beta-LiPb [No. 221] was studied in r2SCAN, where its computed E$_{gap}$ with SO coupling equals 0.00 eV.

Within HSE06, TaNi2TeSe2 [P21/m] is found to have a computed E$_{gap}$ with SO coupling of 0.00 eV.

Within HSE06, yttrium platinum bismuth (YPtBi) [No. 216] is found to have a computed E$_{gap}$ with SO coupling of 0.00 eV.

HfIrRuZn [No. 47] was studied in r2SCAN, where its computed E$_{gap}$ with SO coupling equals 0.00 eV.